Simulation summary

With HISS, we obtain for an O vacancy near the interface of amorphous ZrO2 on amorphous Al2O3 (4.1 Å into the amorphous ZrO2 from interface 2, at a site bonded to 3 Zr) (remark: one site in one model; a metastable level in HSE06; the glass itself may hold the carrier; not converged with the cell's size; a lower structure may be missing; the same calculation in HSE06 missed its lab check) a thermodynamic charge-state transition energy (+2/+1) measured from the valence band top of amorphous ZrO₂ of 5.05 eV.